Calculated properties

At the LDA level, In4Al2N3As3 in Cm (on the lattice of In4Al2N3P3) shows a density of states within about 0.4 eV of the Fermi level of 0.158 states/eV per atom.
At the PBEsol level, RhCoCuNi in Pmm2 (Pmm2 order with 50% unlike pairs) shows a density of states within about 0.4 eV of the Fermi level of 1.322 states/eV per atom, a spin polarisation near the Fermi level of -50.74 % and a largest spin moment on one atom of 1.846 μB.